Computed values

La on AlGaN2(000-1)
functional: r2SCAN with HSE06 band edges
remark: this method failed its lab check
electron barrier: 1.69 eV
hole barrier: 2.49 eV

cubic ScAl3(111)/tetragonal Sn(100) junction
functional: r2SCAN+rVV10
work of separation: 1.64 J/m²
shortest distance across: 2.83 Å
contact potential: 0.27 eV

CuS2 on Ge(110)
functional: r2SCAN
interface energy: 0.20 J/m²

Pm-3m ScPd3(100) on F-43m CdSe(100)
functional: r2SCAN+rVV10
remark: this method failed a lab check: work of separation
work of separation: 2.05 J/m²

largely disordered Cu3Sr/a-HfSiO4 stack, with 7 interfacial O atoms per nm²
functional: r2SCAN
remark: a learned potential made the glass
work function of the parted electrode: 2.557 eV

cubic ScSe(100)/rhombohedral CdCN2(01-12) junction
functional: r2SCAN+rVV10
shortest distance across: 2.15 Å
interface dipole: 0.35 eV

α-Ti3AlC2(0001)/trigonal PtSe2(0001) junction
functional: r2SCAN+rVV10
work of separation: 2.97 J/m²
shortest distance across: 2.43 Å
contact potential: -0.18 eV

Bi(0001) on CdF2(110) (fluorite structure)
functional: r2SCAN+rVV10 with HSE06 band edges
electron barrier: 1.04 eV

fcc Ni(100)/ZrSi2-type HfGe2(010) junction
functional: r2SCAN+rVV10
work of separation: 4.23 J/m²
shortest distance across: 2.41 Å
contact potential: 1.27 eV

orthorhombic CaSc2O4(001)/trigonal HfSe2(0001) junction
functional: r2SCAN+rVV10
work of separation: 0.39 J/m²
shortest distance across: 2.90 Å
interface dipole: -0.12 eV

CuPd(110)/B-ended HfB2(0001) stack
functional: r2SCAN+rVV10
work of separation: 4.28 J/m²
work of adhesion (at most twice the metal's surface energy): 3.90 J/m²
contact angle: 0 degrees
spacing: 1.80 Å

Pb(001) on Ni2Si(210) (Co2Si structure)
functional: r2SCAN+rVV10
work of separation: 1.60 J/m²
work of adhesion (at most twice the metal's surface energy): 0.93 J/m²
contact angle: 0 degrees
spacing: 2.15 Å

amorphous Ta0.9Sr0.1O2.35 on GaAs
functional: r2SCAN with hybrid band edges
remark: a learned potential made the glass; this method failed its lab check
electron barrier: 1.074 eV
hole barrier: 3.429 eV

hydrogen at an interfacial interstitial position in the TiN(111)/Si(111) contact, impurity sheet density 1.95×10¹⁴ cm⁻²
functional: HSE06
remark: another sort of site lies lower; the contact is strongly strained; an idealized interface; the same calculation in r2SCAN failed its lab check
segregation energy (from the interior of Si): -2.40 eV
segregation energy (from the interior of TiN): -3.27 eV
partition energy (inside TiN less inside Si): 0.87 eV

P63/mmc VP(10-10) on P-3m1 Hf2N2S(0001)
functional: r2SCAN+rVV10
remark: this method failed a lab check: work of separation
work of separation: 1.43 J/m²

HfSi2 on AlN(0001)
functional: r2SCAN with HSE06 band edges
remark: this method failed its lab check
electron barrier: 2.89 eV
hole barrier: 2.72 eV

orthorhombic LaYO3(100)/hexagonal WC(10-10) junction
functional: r2SCAN+rVV10
remark: this method missed its lab check
electronic permittivity of the film along the normal: 4.32

Pd(001)/Al-ended Ti2AlN(0001) stack
functional: r2SCAN+rVV10
spacing: 1.77 Å

cubic ScAs(100)/rock-salt NiO(100) junction
functional: r2SCAN+rVV10
remark: this method failed a lab check: work of separation
work of separation: 1.00 J/m²

zircon-type ZrSiO4(100)/rhombohedral RbTmO2(0001) heterostructure
functional: r2SCAN+rVV10 with HSE06 band edges
remark: 4f levels left out
valence offset (film less substrate): -5.11 eV
conduction offset (film less substrate): -3.74 eV

tetragonal SnO2(100)/cubic FeSi(100) heterostructure
functional: r2SCAN+rVV10 with HSE06 band edges
valence offset (film less substrate): -2.22 eV
conduction offset (film less substrate): -0.82 eV

cubic RuAl(110)/hexagonal MoSe2(0001) junction
functional: r2SCAN+rVV10
shortest distance across: 2.42 Å
interface dipole: 0.27 eV

Sc(0001) on CaF2(110) (fluorite structure)
functional: r2SCAN+rVV10 with HSE06 band edges
electron barrier: 2.00 eV

TiN(001) on LaInO3(001) (orthorhombic perovskite structure)
functional: r2SCAN+rVV10
spacing: 1.98 Å

orthorhombic Si2N2O(110)/TiO2(101) (I41/amd) heterostructure
functional: r2SCAN+rVV10 with HSE06 band edges
valence offset (film less substrate): 1.59 eV
conduction offset (film less substrate): 4.65 eV

TiN(001)/Ta-ended Ta2N(0001) stack
functional: r2SCAN+rVV10
spacing: 2.03 Å

La in place of Ti at the interface of Ti3SiC2(0001) on 4H-SiC(0001), 0.76×10¹⁴ per cm²
functional: r2SCAN
remark: an idealized interface; this method failed its lab check on Si and Ge
segregation energy (from the interior of Ti3SiC2): 2.69 eV
shift of the electron barrier (doped less clean): 0.14 eV

Cr(110) on HfO2(111) (baddeleyite structure)
functional: r2SCAN+rVV10
remark: this method failed a lab check: a work of adhesion's change between two substrates
work of separation: 1.84 J/m²
work of adhesion (at most twice the metal's surface energy): 1.84 J/m²
contact angle: 114 degrees

cubic CdF2(110)/half-Heusler DyNiSb(110) junction
functional: r2SCAN+rVV10
work of separation: 2.04 J/m²
shortest distance across: 2.13 Å
interface dipole: -0.07 eV

SrZrO3/LaSc0.75In0.25O3 on SrZrO3(001)
functional: a dielectric-dependent hybrid + SOC
remark: this method failed a lab check: barrier for electrons
electron barrier from the first layer into the second: 0.965 eV

Fm-3m ZrN(100) on P4/nmm AgLaOS(001)
functional: r2SCAN+rVV10
remark: this method failed a lab check: work of separation
work of separation: 1.30 J/m²

TaPt3 on InP(110)
functional: r2SCAN with HSE06 band edges
remark: this method failed its lab check
electron barrier: 0.34 eV
hole barrier: 1.00 eV